{"formula": "Hf0.5Zr0.5O2:Tb (Pca2₁, 12.5% cation-site substitution, 3.12% of O sites vacant for charge balance)", "case": "cell and ions relaxed to zero stress, single Hf14Zr14Tb4O62 SQS cell, single-domain state, 1 along the long axis, 3 along P measured from the fluorite phase", "xc": "r²SCAN+rVV10", "remark": "not checked against measurements; functionals disagree widely", "d33 piezoelectric coefficient [pm/V]": -1.4, "clamped-film piezoelectric coefficient d33,f along c [pm/V]": -1.95}
{"formula": "polar o-ZrO2 with 6.25% of the cations replaced by Ti", "case": "cell and ions relaxed to zero stress, single Zr30Ti2O64 SQS cell, single-domain state, 1 along the long axis, 3 along P measured from the fluorite phase", "xc": "r²SCAN+rVV10", "remark": "not checked against measurements", "d33 piezoelectric coefficient [pm/V]": -3.3, "d31 piezoelectric coefficient [pm/V]": -6.8, "d32 piezoelectric coefficient [pm/V]": -3.8, "d15 piezoelectric coefficient [pm/V]": -6.2, "d24 piezoelectric coefficient [pm/V]": 7.7, "clamped-film piezoelectric coefficient d33,f along c [pm/V]": -5.95}
{"formula": "ZrO2:(Ta,N) in the polar Pca2₁ phase, 12.5% cation-site Ta and 6.25% anion-site N", "case": "cell and ions relaxed to zero stress, single Zr28Ta4O60N4 SQS cell, single-domain state, 1 along the long axis, 3 along P measured from the fluorite phase", "xc": "r2SCAN", "remark": "not checked against measurements", "d33 piezoelectric coefficient [pm/V]": -1.1, "d31 piezoelectric coefficient [pm/V]": -5.5, "d32 piezoelectric coefficient [pm/V]": -2.9, "d15 piezoelectric coefficient [pm/V]": -5.1, "d24 piezoelectric coefficient [pm/V]": 9.6, "clamped-film piezoelectric coefficient d33,f along c [pm/V]": -3.45}
{"formula": "wurtzite-structure GaN containing 4.17 at.% magnesium and 2.08 at.% niobium relative to total cations", "case": "cell and ions relaxed to zero stress, one Ga45Mg2NbN48 SQS cell, single ferroelectric domain", "xc": "r²SCAN+rVV10", "remark": "this method missed its lab check", "d33 piezoelectric coefficient [pm/V]": 3.1, "d31 piezoelectric coefficient [pm/V]": -1.6, "d15 piezoelectric coefficient [pm/V]": -3.3, "clamped-film piezoelectric coefficient d33,f along c [pm/V]": 2.29}
{"formula": "Gd,Ta-codoped polar orthorhombic Hf0.5Zr0.5O2 (Pca2₁) with 3.12% Gd and 3.12% Ta on the cation sites", "case": "cell and ions relaxed to zero stress, single Hf15Zr15GdTaO64 SQS cell, single-domain state, 1 along the long axis, 3 along P measured from the fluorite phase", "xc": "HSE06", "remark": "not checked against measurements", "d33 piezoelectric coefficient [pm/V]": -1.8, "d31 piezoelectric coefficient [pm/V]": -4.8, "d32 piezoelectric coefficient [pm/V]": -1.8, "d15 piezoelectric coefficient [pm/V]": -4.0, "d24 piezoelectric coefficient [pm/V]": 6.5, "clamped-film piezoelectric coefficient d33,f along c [pm/V]": -3.57}
{"formula": "wurtzite-type ZnO containing Ti at 2.08% of cation sites and charge-balancing cation vacancies at 2.08% of cation sites", "case": "cell and ions relaxed to zero stress, one Zn46TiO48 SQS cell, single ferroelectric domain", "xc": "PBEsol", "remark": "the same calculation in r2SCAN+rVV10 missed its lab check", "d33 piezoelectric coefficient [pm/V]": 12.3, "d31 piezoelectric coefficient [pm/V]": -6.2, "d15 piezoelectric coefficient [pm/V]": -13.9, "clamped-film piezoelectric coefficient d33,f along c [pm/V]": 6.01}
{"formula": "polar orthorhombic (Pca21) ZrO2 with Sr on 3.12% of the cation sites and Mo on 3.12% of the cation sites", "case": "stress-free, one quasi-random Zr30SrMoO64 cell, single domain, axis 1 the long one and 3 along the polarization as counted from fluorite", "xc": "r²SCAN+rVV10", "remark": "not checked against measurements", "d33 piezoelectric coefficient [pm/V]": -3.2, "d31 piezoelectric coefficient [pm/V]": -6.1, "d32 piezoelectric coefficient [pm/V]": -3.0, "d15 piezoelectric coefficient [pm/V]": -4.0, "d24 piezoelectric coefficient [pm/V]": 9.9, "clamped-film piezoelectric coefficient d33,f along c [pm/V]": -5.74}
{"formula": "polar orthorhombic (Pca21) Hf0.5Zr0.5O2 with S on 3.12% of the anion sites", "case": "cell and ions relaxed to zero stress, single Hf16Zr16O62S2 SQS cell, single-domain state, 1 along the long axis, 3 along P measured from the fluorite phase", "xc": "r2SCAN", "remark": "not checked against measurements", "d33 piezoelectric coefficient [pm/V]": -2.2, "d31 piezoelectric coefficient [pm/V]": -2.8, "d32 piezoelectric coefficient [pm/V]": -2.8, "d15 piezoelectric coefficient [pm/V]": -2.9, "d24 piezoelectric coefficient [pm/V]": 9.1, "clamped-film piezoelectric coefficient d33,f along c [pm/V]": -4.02}
{"formula": "polar orthorhombic (Pca21) ZrO2 with Y on 18.8% of the cation sites and compensating vacancies on 4.69% of the O sites", "case": "stress-free, one quasi-random Zr26Y6O61 cell, single domain, axis 1 the long one and 3 along the polarization as counted from fluorite", "xc": "r2SCAN", "remark": "not checked against measurements; the polar phase is strongly distorted; a more distorted form of the stress-free polar phase is lower", "d33 piezoelectric coefficient [pm/V]": 0.0, "d31 piezoelectric coefficient [pm/V]": 2.7, "d32 piezoelectric coefficient [pm/V]": -1.6, "d15 piezoelectric coefficient [pm/V]": 4.2, "d24 piezoelectric coefficient [pm/V]": 13.4, "clamped-film piezoelectric coefficient d33,f along c [pm/V]": 0.05}
{"formula": "Hf0.5Zr0.5O2 (polar orthorhombic, Pca2_1) co-doped with Gd on 3.12% and Sc on 3.12% of cation sites, with charge-compensating vacancies on 1.56% of the O sublattice", "case": "cell and ions relaxed to zero stress, single Hf15Zr15GdScO63 SQS cell, single-domain state, 1 along the long axis, 3 along P measured from the fluorite phase", "xc": "LDA", "remark": "not checked against measurements", "d33 piezoelectric coefficient [pm/V]": -3.1, "d31 piezoelectric coefficient [pm/V]": 0.2, "d32 piezoelectric coefficient [pm/V]": -3.0, "d15 piezoelectric coefficient [pm/V]": -0.8, "d24 piezoelectric coefficient [pm/V]": 8.5, "clamped-film piezoelectric coefficient d33,f along c [pm/V]": -4.03}
{"formula": "layer-ordered wurtzite GaN with Sc on 25% of cation sites, all in every second (0001) cation layer", "case": "Ga36Sc12N48 supercell, cell relaxed to zero stress, no domain walls", "xc": "LDA", "remark": "the same calculation in r2SCAN+rVV10 missed its lab check", "d33 piezoelectric coefficient [pm/V]": 6.5, "d31 piezoelectric coefficient [pm/V]": -2.8, "d15 piezoelectric coefficient [pm/V]": -4.6, "clamped-film piezoelectric coefficient d33,f along c [pm/V]": 4.17}
{"formula": "Hf0.5Zr0.5O2 (polar orthorhombic, Pca2_1) co-doped with La on 3.12% and Al on 3.12% of cation sites, with charge-compensating vacancies on 1.56% of the O sublattice", "case": "cell and ions relaxed to zero stress, single Hf15Zr15LaAlO63 SQS cell, single-domain state, 1 along the long axis, 3 along P measured from the fluorite phase", "xc": "LDA", "remark": "not checked against measurements", "d33 piezoelectric coefficient [pm/V]": -4.3, "d31 piezoelectric coefficient [pm/V]": -0.5, "d32 piezoelectric coefficient [pm/V]": -3.1, "d15 piezoelectric coefficient [pm/V]": -1.7, "d24 piezoelectric coefficient [pm/V]": 6.5, "clamped-film piezoelectric coefficient d33,f along c [pm/V]": -5.49}
{"formula": "wurtzite-type ZnO with magnesium substituted on 4.17% of the cation sites", "case": "cell and ions relaxed to zero stress, one Zn46Mg2O48 SQS cell, single ferroelectric domain", "xc": "PBEsol", "remark": "the same calculation in r2SCAN+rVV10 missed its lab check", "d33 piezoelectric coefficient [pm/V]": 12.0, "d31 piezoelectric coefficient [pm/V]": -6.0, "d15 piezoelectric coefficient [pm/V]": -13.5, "clamped-film piezoelectric coefficient d33,f along c [pm/V]": 5.89}
{"formula": "ZrO2:Sn (polar orthorhombic, Pca2_1) with Sn on 6.25% of cation sites and 3.12% of O sites vacant, the vacancies uncompensated", "case": "cell and ions relaxed to zero stress, single Zr30Sn2O62 SQS cell, single-domain state, 1 along the long axis, 3 along P measured from the fluorite phase", "xc": "r²SCAN+rVV10", "remark": "not checked against measurements", "d33 piezoelectric coefficient [pm/V]": -1.5, "d31 piezoelectric coefficient [pm/V]": -3.4, "d32 piezoelectric coefficient [pm/V]": -4.5, "d15 piezoelectric coefficient [pm/V]": -4.3, "d24 piezoelectric coefficient [pm/V]": 8.7, "clamped-film piezoelectric coefficient d33,f along c [pm/V]": -3.96}
{"formula": "HfO2:Nd (Pca2₁, 18.8% cation-site substitution, 4.69% of O sites vacant for charge balance)", "case": "cell and ions relaxed to zero stress, single Hf26Nd6O61 SQS cell, single-domain state, 1 along the long axis, 3 along P measured from the fluorite phase", "xc": "PBEsol", "remark": "not checked against measurements; the polar phase is strongly distorted", "d33 piezoelectric coefficient [pm/V]": -1.5, "d31 piezoelectric coefficient [pm/V]": -1.6, "d32 piezoelectric coefficient [pm/V]": -0.5, "d15 piezoelectric coefficient [pm/V]": 1.9, "d24 piezoelectric coefficient [pm/V]": 6.0, "clamped-film piezoelectric coefficient d33,f along c [pm/V]": -2.25}
{"formula": "wurtzite AlN with Li on 16.7% of the cation sites and P on 16.7% of the cation sites", "case": "stress-free, one quasi-random Al32Li8P8N48 cell, single domain", "xc": "r2SCAN", "remark": "the same calculation in r2SCAN+rVV10 missed its lab check", "d33 piezoelectric coefficient [pm/V]": 7.2, "d31 piezoelectric coefficient [pm/V]": -2.2, "d15 piezoelectric coefficient [pm/V]": -1.7, "clamped-film piezoelectric coefficient d33,f along c [pm/V]": 5.79}